Simulation summary

crystal	space group	case	method	remark	result
PtHfGe2	No. 31	-	r²SCAN+rVV10	-	N(E) within ~0.2 eV of E_F 0.357 states/eV per atom
(100) ordered Ta0.5Nb1.5VC3 surface	No. 12	4.6 Å thin film	DFT (PBEsol)	-	mean nearest-neighbor separation 2.079 angstrom; geometric slab thickness excluding atomic radii 3.136 angstrom; minimum interatomic distance 1.994 angstrom
ZrSSe	-	2D form	RPBE	doubtful	ionisation energy 5.76 eV
Ir4ZnAlB4	C2/m	-	PET-OMat-S (machine-learned potential)	doubtful: it relaxed to a cell whose proportions differ from the given one's by over 8%	compression modulus 213 GPa
Ti2ZrN3	No. 164	neutral zirconium-on-titanium antisite defect (Zr_{Ti}), 24-atom cell, chemical potentials of the pure elements	PET-OMat-S (machine-learned potential)	-	E_form 0.15 eV
Si4Ge3C	No. 215	neutral carbon-on-silicon antisite defect (C_{Si}), 32-atom cell, chemical potentials of the pure elements	DFT (PBE)	-	E_form 2.43 eV
ordered Ta0.5Nb0.5N	No. 187	-	DFT-LDA	-	compression modulus 367 GPa
ordered Mg0.75Zn0.125Cd0.125S	No. 2	-	MACE-MPA-0 (machine-learned potential)	-	average volume per atom 18.0 A^3/atom
ordered Zn0.5Cd0.5Te	No. 122	-	bond-order (force field)	-	average volume per atom 30.5 A^3/atom
ordered InTe0.25S0.75	-	2D form	r²SCAN+D3(BJ)	doubtful	ionisation energy 5.84 eV
(100) HfO2 surface	No. 29	10.4 Å thin film	r2SCAN meta-GGA	-	ionisation energy 7.50 eV
ordered Ga0.2Al0.8As0.6Sb0.4	No. 8	-	PBE0@PBE	-	computed largest energy gap near the Fermi level 2.148 eV; computed energy of the lowest unoccupied state relative to the highest occupied state 2.148 eV
Hf2ZrS6	C2/m	sheet, 1 layer	SevenNet-l3i5+D3(BJ) (machine-learned potential)	-	cleavage energy 0.38 J m⁻²
CoFe2Al2	No. 12	-	MACE-MPA-0 (machine-learned potential)	-	average volume per atom 12.2 A^3/atom
ordered CoSi0.25Ge0.75	No. 146	iron atom occupying a cobalt lattice site (Fe_{Co}) (next to 6 Co, 6 Ge and 1 Si), 25% Fe doping, in-plane biaxial strain of -1%, (0001) orientation (pseudocubic {111})	HSE06 hybrid DFT	doubtful: the moment doesn't fit the electron count, so bands are partly filled on this k-mesh	computed energy of the lowest unoccupied state relative to the highest occupied state 0.000 eV; total magnetization of the cell 1.669 Bohr magnetons; maximum local spin moment 1.434 Bohr magnetons
(11-20) AlGaNP surface	No. 156	5.2 Å thin film	HSE06 hybrid DFT	-	ionisation energy 5.85 eV
ordered Hf0.5Zr0.25Ti0.25NBr	No. 42	-	DFT-LDA	doubtful	electron effective mass m* 0.44 m_0
ordered Sn0.125Si0.875	No. 38	bismuth atom occupying a tin lattice site (Bi_{Sn}), 1-in-4 replacement	r2SCAN meta-GGA	-	computed energy of the lowest unoccupied state relative to the highest occupied state 0.000 eV
Sb4SeTe5	C2/m	sheet, 2 layers	HSE06@PBE	-	computed E_g (direct) 0.666 eV
(11-20) LuCsS2 surface	No. 194	7.9 Å thin film	DFT (PBEsol)	-	ionisation energy 4.23 eV
HfSnO4	P-3m1	P substituting for O (next to 3 Sn), 1 in 16	MACE-MPA-0+D3(BJ) (machine-learned potential)	-	substitutional energy 4.70 eV
Ni2Co3Gd	No. 65	-	rSCAN	not the ground state; doubtful: it includes the strain energy of another functional's geometry	GdNi5–GdCo5 mixing energy (P6/mmm endmembers as reference) 21.27 meV per atom
(11-20) SbAs surface	No. 160	10.1 Å thin film	DFT-LDA	-	conduction band minimum below the vacuum level 4.57 eV
TaAs	No. 109	-	MS2	-	computed band gap 0.00 eV
(010) NbTi3CN3 surface	No. 8	7.5 Å thin film	WC	doubtful: it includes the strain energy of another functional's geometry	specific surface energy 3.23 J m⁻²
GeSe2	No. 164	-	RPBE+D3	-	N(E) within ~0.2 eV of E_F 0.235 states/eV per atom; avg. Fermi velocity v_F 3.160 10⁵ m/s
(010) Ta2O5 surface	No. 65	19.5 Å thin film	r2SCAN meta-GGA	-	ionisation energy 5.87 eV
TiBaSe2H2	No. 25	bismuth atom occupying a selenium lattice site (Bi_{Se}) (6-fold site), 1-in-8 replacement	r²SCAN+rVV10	-	maximum local spin moment 0.276 Bohr magnetons
ordered Mg0.375Zn0.125Cd0.5S	No. 6	-	PET-OMAD-S+D3(BJ) (machine-learned potential)	-	polycrystalline shear wave velocity 2.070 km/s; elastic Debye temperature θ_D 246.4 K
(110) fcc Ca surface	-	17.4 Å thin film	DFT (PBE)	-	N(E) within ~0.2 eV of E_F 1.375 states/eV per atom
Bi2Sb4Se2Te7	No. 1	neutral tellurium vacancy (V_{Te}) (site 2 of 7), 30-atom cell, chemical potentials of the pure elements	r²SCAN+rVV10	doubtful: it includes the strain energy of another functional's geometry	E_form 1.47 eV
(001) MnP-type PtSi surface	-	12.0 Å thin film	DFT (PBE)	-	mean nearest-neighbor separation 2.427 angstrom; geometric slab thickness excluding atomic radii 10.98 angstrom; minimum interatomic distance 2.389 angstrom